When HfO2:Ba (Pca2₁, 6.25% cation-site substitution, 3.12% of O sites vacant for charge balance) ((111) film, +2% epitaxial strain, one Hf30Ba2O62 SQS supercell) is calculated with HSE06 on r²SCAN+rVV10 geometries (remark: not checked against measurements), the calculated band gap Eg (counting any defect levels) is 5.5 eV.
We ran DD-PBE0 on r²SCAN+rVV10 geometries on Ca5Ti4O13 (space group Cmc2_1) and found that its calculated band gap Eg is 4.0 eV.
We ran HSE06 on r²SCAN+rVV10 geometries on ZrO2 (Pca2₁) doped with Ce at 12.5% of the cation sublattice (uniform switching with polar-spacer interchange, (001) film, ε_biax = 0%, one quasirandom Zr28Ce4O64 cell) and found that its calculated band gap Eg (at the transition state) is 4.0 eV.
We ran DFT-r2SCAN on Mg/Ta co-doped orthorhombic Pbcn HfO2 with 3.12% Mg and 6.25% Ta on the cation sites (fully relaxed Hf29Ta2MgO64 supercell, one special quasi-random structure) (remark: not checked against measurements) and found that its calculated band gap Eg (counting any defect levels) is 4.7 eV.
We ran HSE06 on r²SCAN+rVV10 geometries on wurtzite GaN doped with 4.17% Dy on the cation sites (fully relaxed Ga46Dy2N48 supercell, one special quasi-random structure) (remark: this method missed its lab check; 4f levels left out) and found that its calculated band gap Eg (counting any defect levels) is 3.3 eV.
When ZrO2 in the antipolar Pbca structure, dual-substituted on the cation sublattice with 12.5% Sc and 6.25% W (fully relaxed Zr26Sc4W2O64 supercell, one special quasi-random structure) is calculated with HSE06 on r²SCAN+rVV10 geometries (remark: not checked against measurements), the calculated band gap Eg (counting any defect levels) is 3.8 eV.
We ran DFT-HSE06 on tetragonal HfO2 (P42/nmc) with cation sites 3.12% occupied by Sr and O sites 1.56% vacant for compensation and 3.12% vacant uncompensated (fully relaxed Hf31SrO61 supercell, one special quasi-random structure) (remark: not checked against measurements; the tetragonal cell is distorted, and is tetragonal only on average) and found that its calculated band gap Eg (counting any defect levels) is 1.8 eV.
We ran HSE06 on r²SCAN+rVV10 geometries on a bilayer of ZrSSe (Se-Zr-S from the bottom) on ZrS2 in AbC AcB stacking (sites lettered from the bottom, anions in capitals, strained to a common lattice) (remark: not checked against measurements) and found that its calculated band gap Eg is 1.4 eV.
We ran DFT-HSE06 on (Al, Mo)-codoped t-Hf0.5Zr0.5O2 (P42/nmc) with dopants on 12.5% and 6.25% of cation sites, respectively (fully relaxed Hf13Zr13Al4Mo2O64 supercell, one special quasi-random structure) (remark: not checked against measurements; the tetragonal cell is distorted, and is tetragonal only on average) and found that its calculated band gap Eg (counting any defect levels) is 3.7 eV.
When In-doped antipolar orthorhombic Pbca HfO2 with 6.25% In on the cation sites and 1.56% charge-compensating O vacancies on the O sites (εxx = εyy = +2% referred to the polar phase's (111) plane, this phase's own lowest-energy orientation, one SQS realization, Hf30In2O63) is calculated with DFT (LDA) (remark: not checked against measurements), the calculated band gap Eg (counting any defect levels) is 3.8 eV.
When Hf0.5Zr0.5O2:Ga (Pca2₁, 12.5% cation-site substitution, 3.12% of O sites vacant for charge balance) ((111) film, 0% epitaxial strain, one Hf14Zr14Ga4O62 SQS supercell) is calculated with DFT-r2SCAN (remark: not checked against measurements), the calculated band gap Eg (counting any defect levels) is 4.3 eV.
We ran HSE06 on r²SCAN+rVV10 geometries on AlN (wurtzite), Zn content 12.5% and W content 4.17% of cation sites (cell relaxed to zero stress, single Al40Zn6W2N48 SQS, all units switched together via the layered hexagonal phase) and found that its calculated band gap Eg (at the transition state) is 1.2 eV.
When Sc-doped monoclinic ZrO2 (P21/c) with Sc on 12.5% of cation sites and charge-compensating vacancies on 3.12% of O sites (εxx = εyy = 0% referred to the polar phase's (001) plane, this phase's own lowest-energy orientation, one SQS realization, Zr28Sc4O62) is calculated with DFT-r2SCAN (remark: not checked against measurements), the calculated band gap Eg (counting any defect levels) is 4.0 eV.
When wz-Zn0.67Mg0.33O with Ge and compensating vacancies on 4.17% and 4.17% of the cation lattice sites, respectively (fully relaxed Zn28Mg16Ge2O48 supercell, one special quasi-random structure) is calculated with DFT (LDA) (remark: the same calculation in HSE06 missed its lab check), the calculated band gap Eg (counting any defect levels) is 1.2 eV.
When (Sr, Zr) co-doped layered hexagonal GaN with 12.5% Sr and 12.5% Zr on the cation sites, layers held flat (fully relaxed Ga36Sr6Zr6N48 supercell, one special quasi-random structure) is calculated with DFT-PBEsol (remark: the same calculation in HSE06 missed its lab check), the calculated band gap Eg (counting any defect levels) is 0.8 eV.
When Pb-alloyed CaTiO3 perovskite with 1 Pb on the Ca sublattice per 8 formula units (unstressed, space group Pm) is calculated with DD-PBE0 on r²SCAN+rVV10 geometries (remark: not checked against measurements), the calculated band gap Eg is 3.1 eV.
When polar orthorhombic (Pca21) ZrO2 with La on 6.25% of the cation sites and Nb on 6.25% of the cation sites ((001) film at 0% biaxial strain, one quasi-random Zr28La2Nb2O64 cell, uniform polarization reversal through the tetragonal structure) is calculated with HSE06 on r²SCAN+rVV10 geometries, the calculated band gap Eg (at the transition state) is 4.8 eV.
When antipolar orthorhombic (Pbca) ZrO2 with Se on 1.56% of the anion sites (stress-free, Zr32O63Se cell) is calculated with HSE06 on r²SCAN+rVV10 geometries (remark: not checked against measurements), the calculated band gap Eg (counting any defect levels) is 4.0 eV.
When ZrO2:Ga (Pca2₁, 6.25% cation-site substitution, 1.56% of O sites vacant for charge balance) ((111)-oriented film at +2% biaxial strain, single Zr30Ga2O63 special quasirandom structure, lowest unconstrained polarization-switching path found for 32 formula units) is calculated with HSE06 on r²SCAN+rVV10 geometries (remark: the saddle is unconfirmed), the calculated band gap Eg (at the transition state) is 5.3 eV.
We ran HSE06 on r²SCAN+rVV10 geometries on Hf0.25Zr0.75O2:Al (Pca2₁, 6.25% cation-site substitution, 1.56% of O sites vacant for charge balance) (fully relaxed Zr23Hf7Al2O63 supercell, one special quasi-random structure) (remark: not checked against measurements) and found that its calculated band gap Eg (counting any defect levels) is 5.2 eV.
We ran DFT (LDA) on layered hexagonal (held flat) Al0.75Sc0.25N with Si on 2.08% of the cation sites and C on 2.08% of the anion sites (stress-free, one quasi-random Al35Sc12SiCN47 cell) (remark: the same calculation in HSE06 missed its lab check) and found that its calculated band gap Eg (counting any defect levels) is 1.7 eV.
We ran HSE06 on r²SCAN+rVV10 geometries on monolayer GaSe-type InS on a polar monolayer of α-In2Se3-type In2S3 (1×1 on 1×1 cells, the polar layer strained to fit, the polar layer's dipole towards GaSe-type InS, which lies on its fourfold side) (remark: not checked against measurements) and found that its calculated band gap Eg is 1.7 eV.
We ran HSE06 on r²SCAN+rVV10 geometries on perovskite CaTiO3 with 4 K for Ca and 4 Nb for Ti in 8 formula units (one quasi-random cell, stress-free, space group P1) (remark: not checked against measurements) and found that its calculated band gap Eg is 3.4 eV.
When rutile TiO2 with 1 Ga for Ti and 1 Cl for O in 16 formula units (lowest arrangement found, stress-free, space group Cm) is calculated with HSE06 on r²SCAN+rVV10 geometries (remark: not checked against measurements; the rutile cell can't hold a distortion that may lower it), the calculated band gap Eg is 3.5 eV.